{"formula": "α-cristobalite SiO₂(101) at a coverage of 4.9 Cl nm⁻²", "case": "MoOCl4 adsorbed, in-plane cell area 1.63 nm²", "xc": "ωB97M-V//r²SCAN+rVV10", "remark": "not checked against measurements", "molecular adsorption energy (negative if bound) [eV]": -0.54}
{"formula": "a-HfO₂ slab with 6.7 surface OH per nm²", "case": "reaction C2H3O2* + H2O → AcOH + OH* at a full inhibitor layer of acetic acid (bound by AcOH + OH* → C2H3O2* + H2O; 6.7 per nm²), in-plane cell area 1.19 nm²", "xc": "ωB97M-V//r²SCAN+rVV10", "remark": "r2SCAN+rVV10 missed its lab check on layers' densities and losses; a lower path may exist; an unconfirmed saddle; one patch of a glass that a learned potential made; the top comes before the co-reactant splits", "activation barrier from the adsorbed state [eV]": 1.16, "transition-state energy relative to the separated reactants [eV]": 0.56}
{"formula": "clean Pt(111) surface", "case": "reaction Ru(dmpd)2 → Ru(dmpd)* + dmpd* (Ru(dmpd)2 = bis(2,4-dimethylpentadienyl)ruthenium), in-plane cell area 1.07 nm²", "xc": "r²SCAN+rVV10", "remark": "an unconfirmed saddle; its electronic state is in doubt", "lower bound on the imaginary frequency of the transition state [1/cm]": 57}
{"formula": "clean Ru(0001) surface", "case": "reaction [C4H9S]* + TiI4 → I* + [C4H9S]TiI3 at a full inhibitor layer of butanethiol (bound by BuSH → C4H9S* + ½ H2; 5.7 per nm²), in-plane cell area 1.57 nm²", "xc": "rev-vdW-DF2//r²SCAN+rVV10", "remark": "not checked against measurements", "reaction energy to the adsorbed products, relative to the separated reactants [eV]": 0.65, "E(separated products) − E(separated reactants) [eV]": 0.73}
{"formula": "amorphous Al2O3 with 7.2 OH per nm², carrying the product of O-H* + MoCp2H2 → O-MoH2(C5H5)* + CpH", "case": "reaction MoH2(C5H5)* + H2 → MoH3* + CpH, in-plane cell area 1.11 nm²", "xc": "r²SCAN+rVV10", "remark": "not checked against measurements; one patch of a glass that a learned potential made; the slab has a lower form", "reaction energy to the adsorbed products, relative to the separated reactants [eV]": 0.51, "E(separated products) − E(separated reactants) [eV]": 3.05, "E(separated products) − E(separated reactants), with the surface annealed [eV]": 2.67, "byproduct desorption energy, E_des [eV]": 2.54}
{"formula": "TiN(100) (clean surface)", "case": "reaction SiMe2(C2H4CF3)(NMe2) → C7H15F3NSi* + H* (by C-H scission, with the H going to the surface's N; SiMe2(C2H4CF3)(NMe2) = (dimethylamino)dimethyl(3,3,3-trifluoropropyl)silane), in-plane cell area 1.16 nm²", "xc": "r²SCAN+rVV10", "remark": "crowded by its periodic images", "Bader partial charge on the reacting Ti atom in the transition-state structure [e]": 1.84, "Bader partial charge on the reacting N atom in the transition-state structure [e]": -1.73, "Bader partial charge on the reacting C atom in the transition-state structure [e]": -0.21, "Bader partial charge on the reacting H atom in the transition-state structure [e]": 0.36}
{"formula": "clean W(110) surface", "case": "reaction MoCp2H2 → MoH(C5H5)2* + H* (MoCp2H2 = bis(cyclopentadienyl)dihydridomolybdenum) at a full inhibitor layer of aniline (bound by aniline → C6H6N* + ½ H2; 2.7 per nm²), 1.48 nm² slab cell, gas phase at 10 Pa", "xc": "transition-state theory on optB88-vdW//r²SCAN+rVV10", "remark": "not checked against measurements; a higher saddle may lie on the way; a spectator ligand has slipped on or left its metal; assumes that the H is carried off; from a constrained structure, not a true saddle; other bonds change too; the inhibitors move aside, over an unknown barrier; the top may be a constrained point on the way into the layer; with estimated vibrations", "lg(r_net / s⁻¹) per site, competing pathways excluded, T = 150 °C": -5.0, "lg(r_net / s⁻¹) per site, competing pathways excluded, T = 250 °C": -4.2, "lg(r_net / s⁻¹) per site, competing pathways excluded, T = 350 °C": -3.6}
{"formula": "clean Ta(110) surface", "case": "reaction Ru(EtCp)2 → C14H17Ru* + H* (by C-H scission; Ru(EtCp)2 = bis(ethylcyclopentadienyl)ruthenium), 1.23 nm² slab cell, gas phase at 10 Pa", "xc": "transition-state theory on optB88-vdW//r²SCAN+rVV10", "remark": "r2SCAN+rVV10 missed its lab check on sticking probabilities; assumes that the H is carried off; the adsorbed molecule has a nearly broken bond; with estimated vibrations", "lg(r_net / s⁻¹) per site, competing pathways excluded, T = 150 °C": 3.2, "lg(r_net / s⁻¹) per site, competing pathways excluded, T = 250 °C": 4.1, "lg(r_net / s⁻¹) per site, competing pathways excluded, T = 350 °C": 4.1, "lg(r_net / s⁻¹) per site, competing pathways excluded, T = 450 °C": 4.1}
{"formula": "a-WO₃ with 4.1 OH/nm² (W native oxide model)", "case": "reaction [C4H9O3P]H* + HfCl4 → [C4H9O3P]HfCl3* + HCl at a full inhibitor layer of butylphosphonic acid (bound by BuPO3H2 + OH* → PC4H10O3* + H2O; 1.4 per nm²), in-plane cell area 1.46 nm²", "xc": "optB88-vdW//r²SCAN+rVV10", "remark": "not checked against measurements; an unconfirmed saddle; one patch of a glass that a learned potential made", "transition-state energy relative to the separated reactants [eV]": -0.75, "activation barrier from the adsorbed state [eV]": 0.47}
{"formula": "clean Cu(111) surface", "case": "reaction HfCp(NMe2)3 → Hf(C5H5)(NMe2)2* + NMe2* (HfCp(NMe2)3 = (cyclopentadienyl)tris(dimethylamido)hafnium) at a full inhibitor layer of thiophene (bound by thiophene → C4H3S* + ½ H2; 4.7 per nm²), 1.48 nm² slab cell, gas phase at 10 Pa", "xc": "transition-state theory on rev-vdW-DF2//r²SCAN+rVV10", "remark": "not checked against measurements; from a constrained structure, not a true saddle; the inhibitors move aside, over an unknown barrier; with estimated vibrations", "log10 k_fwd (k_fwd in s⁻¹, adsorbed reactant) at 250 °C": -25.3}
{"formula": "β-Si3N4(0001) with 6.0 OH and 6.0 NH per nm², carrying the product of O-H* + Ru(acac)2(CO)2 → O-Ru(acac)(CO)2* + Hacac", "case": "reaction Ru(acac)(CO)2* + H2 → RuH(CO)2* + Hacac, 1.50 nm² cell", "xc": "ωB97M-V//r²SCAN+rVV10", "remark": "not checked against measurements; the precursor's own reaction is doubtful; the slab has a lower form", "activation barrier from the adsorbed state [eV]": 0.92, "transition-state energy relative to the separated reactants [eV]": 0.52, "reaction energy to the adsorbed products, relative to the separated reactants [eV]": -0.55, "E(separated products) − E(separated reactants) [eV]": 0.72, "byproduct desorption energy, E_des [eV]": 1.28}
{"formula": "disordered RuO2 layer on Ru(0001), with 3.8 OH per nm² (a model of ruthenium's native oxide), carrying the product of MoCl5 → MoCl4* + Cl*", "case": "reaction MoCl4* + H2 → MoHCl3* + HCl, 1.57 nm² cell, gas at 10 Pa", "xc": "transition-state theory on optB88-vdW//r²SCAN+rVV10", "remark": "not checked against measurements; a lower path may exist; a structure isn't fully relaxed; its electronic state is in doubt; one patch of a glass that a learned potential made; the precursor's own reaction is doubtful", "lg(r_net / s⁻¹) per site, competing pathways excluded, T = 150 °C": -13.1, "lg(r_net / s⁻¹) per site, competing pathways excluded, T = 250 °C": -9.5, "lg(r_net / s⁻¹) per site, competing pathways excluded, T = 350 °C": -7.1, "lg(r_net / s⁻¹) per site, competing pathways excluded, T = 450 °C": -5.4}
{"formula": "clean c-TaN(100), distorted", "case": "trimethoxy(propyl)silane adsorbed, in-plane cell area 1.54 nm²", "xc": "rev-vdW-DF2//r²SCAN+rVV10", "remark": "not checked against measurements; a structure isn't fully relaxed; its electronic state is in doubt; the ideal slab's distortion is peculiar to this cell", "molecular adsorption energy (negative if bound) [eV]": -2.81}
{"formula": "clean Mo(110) surface", "case": "reaction MoO2Br2 → MoO2Br* + Br* at a full inhibitor layer of butanethiol (bound by BuSH → C4H9S* + ½ H2; 5.9 per nm²), in-plane cell area 1.54 nm²", "xc": "optB88-vdW//r²SCAN+rVV10", "remark": "not checked against measurements; the inhibitors move aside, over an unknown barrier; the top may be a constrained point on the way into the layer", "transition-state energy relative to the separated reactants [eV]": 1.28}
{"formula": "clean Rh(111) surface", "case": "reaction [C6H5N]H* + Hf(NMe2)4 → [C6H5N]Hf(NMe2)3* + HNMe2 (Hf(NMe2)4 = tetrakis(dimethylamido)hafnium) at a full inhibitor layer of aniline (bound by aniline → C6H6N* + ½ H2; 3.0 per nm²), 0.99 nm² slab cell, gas phase at 10 Pa", "xc": "transition-state theory on rev-vdW-DF2//r²SCAN+rVV10", "remark": "not checked against measurements; its electronic state is in doubt; r2SCAN+rVV10's magnetism here may be an artefact; with estimated vibrations", "lg(r_net / s⁻¹) per site, competing pathways excluded, T = 150 °C": -3.2, "lg(r_net / s⁻¹) per site, competing pathways excluded, T = 250 °C": -3.9, "lg(r_net / s⁻¹) per site, competing pathways excluded, T = 350 °C": -4.3}
{"formula": "Si(100)-(2×1):H with one H per dimer atom", "case": "reaction Hf(OiPr)4 → HfC12H28O4(H)* (in which the surface's Si-H bond parts, with what it took from the surface in brackets; Hf(OiPr)4 = tetraisopropoxohafnium), in-plane cell area 2.36 nm²", "xc": "optB88-vdW//r²SCAN+rVV10", "remark": "r2SCAN+rVV10 missed its lab check on barriers", "activation barrier from the adsorbed state [eV]": 0.91, "transition-state energy relative to the separated reactants [eV]": -0.12}
{"formula": "wurtzite CoO(0001) with 5.7 bridging OH per nm² (a model of cobalt's native oxide)", "case": "reaction C4H12NOSi* + H* → C4H13NOSi at a full inhibitor layer of bis(dimethylamino)dimethylsilane (bound by SiMe2(NMe2)2 + H* → SiC4H12N* + C2H7N; 2.8 per nm²), 1.40 nm² cell", "xc": "transition-state theory on HSE06-D3(BJ)//r²SCAN+rVV10", "remark": "r2SCAN+rVV10 missed its lab check on layers' densities and losses; the saddle may be that of another motion", "Arrhenius activation energy in the forward direction at 250 °C [eV]": 2.14, "common logarithm of the forward-reaction rate coefficient in s⁻¹ at 250 °C": -6.8, "log kb (base 10, backward reaction, s⁻¹) at 250 °C": 8.9}
{"formula": "adsorbate-free (111) surface of CoSi₂ whose outermost trilayer is Si-Co-Si", "case": "HfCl4 adsorbed on a full inhibitor layer of butanethiol (bound by BuSH → C4H9S* + H*; 3.6 per nm²), 1.10 nm² slab cell, gas phase at 10 Pa", "xc": "transition-state theory on optB88-vdW//r²SCAN+rVV10", "remark": "not checked against measurements; with estimated vibrations", "base-10 logarithm of the equilibrium fractional coverage of the intact adsorbate at 250 °C, without reactions": -8.1}
{"formula": "hexagonal-phase La₂O₃(0001) hydroxylated to 10.0 OH groups/nm²", "case": "reaction MoCl5 → MoCl4* + Cl* at a full inhibitor layer of aniline (bound by aniline + OH* → C6H6N* + H2O; 3.3 per nm²), in-plane cell area 1.20 nm²", "xc": "r²SCAN+rVV10", "remark": "an unconfirmed saddle; other bonds change too; the inhibitors move aside, over an unknown barrier; the slab has a lower form; the surface has many forms, and lower ones may exist", "Bader partial charge on the reacting La atom in the transition-state structure [e]": 2.11, "Bader partial charge on the reacting O atom in the transition-state structure [e]": -1.31, "Bader partial charge on the reacting Mo atom in the transition-state structure [e]": 1.87, "Bader partial charge on the reacting Cl atom in the transition-state structure [e]": -0.64}
{"formula": "bare Ru(0001) versus α-cristobalite SiO2(101) with 4.9 Cl per nm²", "case": "initial uptake of RuO4 with no inhibitor, p_precursor = 10 Pa", "xc": "transition-state theory on r²SCAN+rVV10 (no better than guessing on published processes)", "remark": "this method missed its lab check on sticking probabilities; first steps on ideal surfaces, not a film's selectivity; the limits are for a further step that takes 1 s or no time; this approach missed its lab check on selectivity; uptake on Ru(0001) may be too high", "lower limit of log10 of the uptake rate on Ru(0001) over that on chlorinated cristobalite (150 °C)": 16.1, "lower limit of log10 of the uptake rate on Ru(0001) over that on chlorinated cristobalite (250 °C)": 13.8, "lower limit of log10 of the uptake rate on Ru(0001) over that on chlorinated cristobalite (350 °C)": 12.2, "upper limit of log10 of the uptake rate on Ru(0001) over that on chlorinated cristobalite (150 °C)": 20.1, "upper limit of log10 of the uptake rate on Ru(0001) over that on chlorinated cristobalite (250 °C)": 19.4, "upper limit of log10 of the uptake rate on Ru(0001) over that on chlorinated cristobalite (350 °C)": 18.8}
{"formula": "(2×1)-reconstructed Si₀.₅Ge₀.₅(100) with each dimer atom capped by one H", "case": "reaction Ge-H* + Si3H8 → Ge-SiH(SiH3)2* + H2, in-plane cell area 1.22 nm²", "xc": "ωB97M-V//r²SCAN+rVV10", "remark": "r2SCAN+rVV10 missed its lab check on barriers; one random arrangement of the alloy", "activation barrier from the adsorbed state [eV]": 2.22, "transition-state energy relative to the separated reactants [eV]": 1.59}
{"formula": "clean Co(0001) surface", "case": "reaction Ru(acac)2(CO)2 → Ru(acac)2(CO)* + CO* (Ru(acac)2(CO)2 = bis(acetylacetonato)dicarbonylruthenium), 1.47 nm² slab cell, gas phase at 10 Pa", "xc": "transition-state theory on rev-vdW-DF2//r²SCAN+rVV10", "remark": "this method missed its lab check on sticking probabilities; crowded by its periodic images; the adsorbed molecule has a nearly broken bond; with estimated vibrations", "lg(r_net / s⁻¹) per site, competing pathways excluded, T = 150 °C": 4.1, "lg(r_net / s⁻¹) per site, competing pathways excluded, T = 250 °C": 4.1, "lg(r_net / s⁻¹) per site, competing pathways excluded, T = 350 °C": 4.0, "lg(r_net / s⁻¹) per site, competing pathways excluded, T = 450 °C": 3.4}